Simulation summary

V4AlC3 MAX phase in P63/mmc
functional: a learned potential, quasi-harmonic to first order, on a structure that the potential relaxed and DFT didn't
mean linear thermal expansion at 300 K by a learned potential: 6.2 10⁻⁶/K
mean linear thermal expansion from 300 to 1000 K by a learned potential: 7.6 10⁻⁶/K
mean Grüneisen parameter at 300 K by a learned potential: 1.43
thermal pressure coefficient at 300 K by a learned potential: 4.04 MPa/K
thermal expansion along a at 300 K by a learned potential: 6.3 10⁻⁶/K
thermal expansion along b at 300 K by a learned potential: 6.3 10⁻⁶/K

β-ZnB4O7
functional: a learned potential, quasi-harmonic to first order, on a structure that the potential relaxed and DFT didn't
mean linear thermal expansion at 300 K by a learned potential: 3.9 10⁻⁶/K
mean linear thermal expansion from 300 to 1000 K by a learned potential: 6.1 10⁻⁶/K
mean Grüneisen parameter at 300 K by a learned potential: 1.00
thermal pressure coefficient at 300 K by a learned potential: 2.73 MPa/K
thermal expansion along a at 300 K by a learned potential: 3.3 10⁻⁶/K
thermal expansion along b at 300 K by a learned potential: 4.6 10⁻⁶/K

zinc-blende GaP in F-43m
functional: a learned potential, quasi-harmonic to first order, on a structure that the potential relaxed and DFT didn't
mean linear thermal expansion at 300 K by a learned potential: 4.6 10⁻⁶/K
mean linear thermal expansion from 300 to 1000 K by a learned potential: 5.4 10⁻⁶/K
mean Grüneisen parameter at 300 K by a learned potential: 0.70
thermal pressure coefficient at 300 K by a learned potential: 1.24 MPa/K
thermal expansion along a at 300 K by a learned potential: 4.6 10⁻⁶/K
thermal expansion along b at 300 K by a learned potential: 4.6 10⁻⁶/K
expt.: linear thermal expansion coefficient = 5.3 10⁻⁶/K (zincblende, 300 K), Grüneisen parameter = 0.76 (high-temperature value, thermal expansion)